Simulation summary

Ba6BiIrPt [#149]; r²SCAN+rVV10; net magnetization 0.00 μB per atom